- V2MoAl (space group P42/mmc, no. 131), tantalum substituting for molybdenum, site fraction 1/8: MACE-MPA-0 (machine-learned potential) substitution energy E_sub 0.0 eV
- B6As5Sb (space group Pm): ωB97X calculated widest band gap in the vicinity of the Fermi level 5.816 eV, calculated HOMO-LUMO energy gap ΔEHL 5.816 eV
- WMoCr (space group P4/nmm), (100) surface, 9.1 Å film: DFT-HSE06 (remark: doubtful: it includes the strain energy of another functional's geometry) specific surface energy 3.8 J m-2
- Mg2Pt6B (space group Fm-3m), Cd substituting for Mg, 1 in 8: DFT-r2SCAN D(E) averaged from about 0.4 eV below to about 0.4 eV above EF 0.470 states/eV per atom